Simulation summary

harmonic transition-state theory on RPBE//rev-vdW-DF2 run on the reaction CCHC(CC)CHCHCC* → CCHCCHCHCC* + C2* on Ru(0001) precovered with 7.9 O per nm², 1.02 nm² cell (remark: the layer rearranges into a higher form than its reference, and a lower one may exist) finished: base-10 logarithm of the forward reaction rate constant in s⁻¹ at 200 °C = -1.8, base-10 logarithm of the forward reaction rate constant in s⁻¹ at 300 °C = 0.8, base-10 logarithm of the forward reaction rate constant in s⁻¹ at 400 °C = 2.6, common logarithm of the rate constant of the back reaction in s⁻¹ per site, at 300 °C and unit coverages = 7.5
harmonic transition-state theory on r2SCAN+rVV10//rev-vdW-DF2 run on reaction MoCp(CO)2(NO)* + O* → MoCp(CO)(NO)* + CO2* on Mo(110) (remark: the same calculation in rev-vdW-DF2 missed its lab check on barriers; only an estimate, as no saddle converged) finished: log10 of the forward rate constant in s⁻¹ at 200 °C, per site at unit coverages = -11.2, log10 of the forward rate constant in s⁻¹ at 300 °C, per site at unit coverages = -6.9, log10 of the forward rate constant in s⁻¹ at 400 °C, per site at unit coverages = -3.8, common logarithm of the rate constant of the back reaction in s⁻¹ per site, at 300 °C and unit coverages = 5.5